DFT results

At the transition-state theory on r²SCAN+rVV10 level, the reaction Mo(cht)(CO)3 → C10H7MoO3* + H* (by C-H scission; Mo(cht)(CO)3 = tricarbonyl(cycloheptatriene)molybdenum) at a full inhibitor layer of ethanol (bound by EtOH → C2H5O* + ½ H2; 6.7 per nm²), less one molecule per cell, on W (110), bare (1.48 nm² periodic slab, gas held at 10 Pa) (remark: not checked against measurements; an unconfirmed saddle; the inhibitors move aside, over an unknown barrier; the reference layer relaxed to a lower form; with estimated vibrations) shows a log10 of the prefactor of the reaction from the adsorbed state in s⁻¹ at 250 °C of 9.4.

At the transition-state theory on r²SCAN+rVV10 level, the reaction [C9H21NO3Si]H* + Ru(EtCp)2 → [C9H21NO3Si]Ru(EtCp)* + EtCpH (Ru(EtCp)2 = bis(ethylcyclopentadienyl)ruthenium) at a full inhibitor layer of (3-aminopropyl)triethoxysilane (bound by APTES → SiC9H22NO3* + ½ H2; 1.3 per nm²) on Ru (0001), bare (1.57 nm² periodic slab, gas held at 10 Pa) (remark: not checked against measurements; from a constrained structure, not a true saddle; with estimated vibrations) shows a log10 of the prefactor of the reaction from the adsorbed state in s⁻¹ at 250 °C of 12.8 and a log10 of the forward rate constant from the adsorbed state (s⁻¹) at 250 °C of -11.6.

According to transition-state theory on r²SCAN+rVV10, the reaction O-[C6H11]* + Ru(EtCp)2 → O-Ru(EtCp)* + [C6H11]EtCp (Ru(EtCp)2 = bis(ethylcyclopentadienyl)ruthenium) at a full inhibitor layer of 3-hexyne (bound by hexyne + H* → C6H11*; 3.1 per nm²) on O-terminated TiN(111) with 1 ML O on the sites of the next N layer and H on 1/3 of the O atoms (1.62 nm² periodic slab, gas held at 10 Pa) (remark: not checked against measurements; from a constrained structure, not a true saddle; other bonds change too; with estimated vibrations) has a log10 of the prefactor of the reaction from the adsorbed state in s⁻¹ at 250 °C of 13.5 and a log10 of the forward rate constant from the adsorbed state (s⁻¹) at 250 °C of -52.6.

According to transition-state theory on r²SCAN+rVV10, the reaction Hf(NMe2)4 → C8H23HfN4* + H* (by C-H scission; Hf(NMe2)4 = tetrakis(dimethylamido)hafnium) at a full inhibitor layer of octylphosphonic acid (bound by OctPO3H2 → PC8H18O3* + ½ H2; 5.4 per nm²) on bare Cu(111) (1.48 nm² cell, gas at 10 Pa) (remark: not checked against measurements; a structure isn't fully relaxed; a surface atom is drawn up, over an unknown barrier; from a constrained structure, not a true saddle; its electronic state is in doubt; the inhibitors move aside, over an unknown barrier; with estimated vibrations) has a log10 of the prefactor of the reaction from the adsorbed state in s⁻¹ at 250 °C of 9.9 and a log10 of the forward rate constant from the adsorbed state (s⁻¹) at 250 °C of -43.5.

At the transition-state theory on r²SCAN+rVV10 level, the reaction Hf(NEtMe)4 → Hf(NEtMe)3* + NEtMe* (Hf(NEtMe)4 = tetrakis(ethylmethylamido)hafnium) on Co (0001), bare (1.47 nm² periodic slab, gas held at 10 Pa) (remark: this method missed its lab check on sticking probabilities; from a constrained structure, not a true saddle; with estimated vibrations) shows a log10 of the prefactor of the reaction from the adsorbed state in s⁻¹ at 250 °C of 14.9 and a log10 of the forward rate constant from the adsorbed state (s⁻¹) at 250 °C of 12.1.

According to transition-state theory on r²SCAN+rVV10, the reaction Hf(NMe2)4 → HfC8H24N4(H)* (in which the surface's O-H bond parts, with what it took from the surface in brackets; Hf(NMe2)4 = tetrakis(dimethylamido)hafnium) at a full inhibitor layer of butanoic acid (bound by nPrCOOH + OH* → C4H7O2* + H2O; 5.0 per nm²) on a-HfO₂ with a surface OH coverage of 6.7 per nm² (1.19 nm² periodic slab, gas held at 10 Pa) (remark: not checked against measurements; a higher saddle may lie on the way; a surface atom is drawn up, over an unknown barrier; an unconfirmed saddle; one patch of a glass that a learned potential made; with estimated vibrations) has a log10 of the prefactor of the reaction from the adsorbed state in s⁻¹ at 250 °C of 9.9 and a log10 of the forward rate constant from the adsorbed state (s⁻¹) at 250 °C of -21.2.

According to transition-state theory on r²SCAN+rVV10, the reaction Si-H* + Hf(NEtMe)4 → Si-Hf(NEtMe)3* + HNEtMe (Hf(NEtMe)4 = tetrakis(ethylmethylamido)hafnium) on (101) surface of α-cristobalite SiO₂ with 4.9 Si–H bonds per nm² (1.63 nm² periodic slab, gas held at 10 Pa) (remark: this method missed its lab check on sticking probabilities; with estimated vibrations) has a log10 of the prefactor of the reaction from the adsorbed state in s⁻¹ at 250 °C of 8.7 and a log10 of the forward rate constant from the adsorbed state (s⁻¹) at 250 °C of -3.8.

According to transition-state theory on r²SCAN+rVV10, the reaction [C6H17N2Si]* + Mo(CO)6 → [C6H17N2Si]Mo(CO)5* + CO at a full inhibitor layer of bis(dimethylamino)dimethylsilane (bound by SiMe2(NMe2)2 → SiC6H17N2* + ½ H2; 2.0 per nm²) on Mo (110), bare (1.54 nm² periodic slab, gas held at 10 Pa) (remark: not checked against measurements; an unconfirmed saddle; other bonds change too; with estimated vibrations) has a log10 of the prefactor of the reaction from the adsorbed state in s⁻¹ at 250 °C of 9.0 and a log10 of the forward rate constant from the adsorbed state (s⁻¹) at 250 °C of -9.5.